Calculated properties

ZnMg$_{2}$K$_{3}$As$_{3}$O$_{12}$ [C2] / DFT-r2SCAN / enthalpy of formation: -2.00 eV per atom
SbVS$_{4}$ [P2/m], atomically thin sheet, 1L / DFT (LDA) (remark: doubtful: it includes the strain energy of another functional's geometry) / enthalpy of formation: -0.57 eV per atom
MnMgRbCsF$_{6}$ [Pmmm] / rSCAN (remark: doubtful: it includes the strain energy of another functional's geometry) / enthalpy of formation: -3.27 eV per atom
SrGeSe$_{3}$ [C2/m] / DFT-PBEsol / enthalpy of formation: -0.92 eV per atom